Na3V5O12 (space group Ia-3d) by r²SCAN+U -> computed band gap 1.1 eV
La4BiHO3Te (space group Pmm2) by HSE06 (remark: without spin-orbit coupling) -> computed band gap 0.3 eV